Calculated properties

PBE predicts that B2 CoFe (Pm-3m) (remark: without LO-TO splitting) has a highest Γ-point phonon frequency of 248 cm⁻¹.